| Crystal | System | Theory | Remark | Shortest distance across the site, Ge-Ge (charge state 0) [Å] |
|---|---|---|---|---|
| a regular Ge-Ge bond near the interface of GeO2 on Ge(001) | 1.1 Å into the Ge from interface 1, at a site bonded to 3 Ge + 1 O | HSE06 hybrid DFT | one site in one model | 2.51 |